Simulation summary

Within DFT (LDA), a neutral missing arsenic atom (site 2 of 3) in Ga2Al4As3Sb3 in Pm (relative to the pure elements, supercell of 24 atoms) (remark: doubtful: it includes the strain energy of another functional's geometry) is found to have a defect formation energy of 3.52 eV.

Within MS-B86bl, a neutral missing magnesium atom in Mg2Pt5Sb in Pbam (relative to the pure elements, supercell of 32 atoms) (remark: doubtful: it includes the strain energy of another functional's geometry) is found to have a defect formation energy of 2.29 eV.